Q: What does PBEsol give for NaCl-type gadolinium nitride (P = 4 GPa)?
A: The lattice constant a is 4.886 Å, the density is 9.755 g/cm³, the mean distance to the nearest neighbour is 2.443 Å, the shortest distance from Gd to its first shell of neighbours is 2.443 Å, the longest distance from Gd to its first shell of neighbours is 2.443 Å and the change in volume is -2.354 %.
Experimentally, GdN (NaCl type, Fm-3m) at ambient pressure has a = 4.99 Å and a density of 9.1 g/cm³.

Task: estimate the PBE result for CoNi2Si6 (cobalt nickel silicide) in I4/mmm, #139 (biaxial ε∥ = -0.5%, (110) plane).
Answer: density of states within about 0.2 eV of the Fermi level 0.163 states/eV per atom, energy relative to the unstrained cell 0.409 meV/atom and mean in-plane stress, positive in tension -1.023 GPa

Q: What does PBEsol give for GeHgSTe in P4/mmm?
A: The density of states within about 0.2 eV of the Fermi level is 0.263 states/eV per atom, the shear modulus (Hill average) is 26.97 GPa, the Young's modulus (Hill average) is 71.07 GPa, the elastic constant C11 is 118.8 GPa, the elastic constant C12 is 71.68 GPa and the elastic constant C13 is 25.25 GPa.

Task: estimate the EAM (force field) result for intermetallic Co3Al in P-3m1, #164.
Answer: volume 12.2 Å³ per atom